First-principles data

| Crystal | Space group | Method | Fraction of daylight transmitted by a 10-nm-thick film [%] | Width of the hyperbolic region [eV] | Mean interband ε″ (800–2500 nm) |
|---|---|---|---|---|---|
| PdAu2Al6 | #71 | DFT-r2SCAN | 73 | 0.00 | 13 |